{"compound": "La₃NBr₆", "space_group": "Pbca", "method": "DFT-HSE06", "calculated electronic band gap [eV]": 4.30}
{"compound": "LaPtCrO₆", "space_group": "P3̄1c", "method": "DFT-r2SCAN", "largest sphere-integrated spin magnetisation [μ_B]": 1.30}
{"compound": "La₃CuAg₃", "space_group": "Imm2", "method": "DFT-r2SCAN", "normalized volume derivative of the magnetic moment, (V/M)(dM/dV)": 0.21, "incompressibility K [GPa]": 50.5}
{"compound": "SrNi₄SbAs₂", "space_group": "P4/mmm", "method": "DFT-r2SCAN", "width of the photon-energy range with hyperbolic dispersion [eV]": 0.00, "mean imaginary dielectric constant ε₂ due to interband transitions at wavelengths of 800 to 2500 nm": 30}
{"compound": "LaRhH₂", "space_group": "P4/mmm", "method": "DFT-r2SCAN", "minimum rhodium–hydrogen bond distance d_min [Å]": 1.85, "minimum lanthanum–hydrogen bond distance d_min [Å]": 2.66}
{"compound": "Sc₅HfN₅", "space_group": "C2/m", "method": "DFT-r2SCAN", "dip position in the reflection spectrum [nm]": 460, "R at the reflectance dip [%]": 15}
{"compound": "Bi5Cu4S10", "space_group": "C2/m", "method": "DFT-r2SCAN", "mean imaginary dielectric constant ε₂ due to interband transitions at wavelengths of 800 to 2500 nm": 1.7}
{"compound": "ScMgRu₄Ga₂", "space_group": "P4/mmm", "method": "DFT-r2SCAN", "lightness in the CIE L*a*b* color space": 68, "a* (CIELAB colour)": 5, "yellowness (b*)": -4, "chroma C*": 6}
{"compound": "C₂₀H₁₆Br₂", "space_group": "P1̄", "method": "r²SCAN+rVV10 shifted to the HSE06 gap", "refractive index for 589 nm light polarised at an angle of 17° to the a-axis": 1.68, "refractive index at 589 nm at 42° to the c axis": 2.04, "n (λ = 589 nm, E at 39° to b)": 2.10}
{"compound": "In2Hf3S6", "space_group": "C2/m", "method": "DFT-r2SCAN", "Fermi-level density of states g(E_F) in the presence of SOC [per eV per atom]": 0.33}
{"compound": "La₃MnFe₈", "space_group": "R3m", "method": "DFT-r2SCAN", "Fe–Fe nearest-neighbor distance [Å]": 2.54, "minimum lanthanum–iron bond distance d_min [Å]": 2.88, "minimum manganese–iron bond distance d_min [Å]": 2.91}
{"compound": "KYGeCl6", "space_group": "P-31c", "method": "DFT-HSE06", "calculated electronic band gap [eV]": 5.16}
{"compound": "CoFeCrO4", "space_group": "P41", "method": "r²SCAN+U", "electron DOS effective mass [m_e]": 10, "effective conduction band density of states (300 K) [cm^-3]": 8.4e+20, "E(next same-spin CB) − E(lowest CB) [eV]": 0.00, "energy distance to the bottom of the conduction band of opposite spin [eV]": 0.77, "valence-band hole effective mass [m_e]": 7.8, "valence-band density-of-states effective mass [m_e]": 6.8}
{"compound": "RbSmTe₂", "space_group": "R3̄m", "method": "r²SCAN+rVV10 shifted to the HSE06 gap", "n_o(589 nm)": 2.87, "c-axis refractive index at 589 nm": 2.58}
{"compound": "CaPt₂InSi", "space_group": "P4/nmm", "method": "DFT-r2SCAN", "volume-normalised absorption cross-section of a small spherical particle in water over 400–700 nm [μm²/μm³]": 29, "volume-normalised absorption cross-section of a small spherical particle in water over 700–1350 nm [μm²/μm³]": 5.7}
{"compound": "C₁₁H₁₄N₂O₄", "space_group": "P1̄", "method": "r²SCAN+rVV10 shifted to the HSE06 gap", "long-wavelength limit of the optical refractive index n_∞": 1.81, "high-frequency dielectric constant ε_∞": 3.28, "RI at 589 nm": 1.92, "birefringence in the long-wavelength limit": 0.549, "birefringence value (Δn) at λ = 589 nm": 0.745, "E_onset (direct absorption, α = 1/μm) [eV]": 2.80}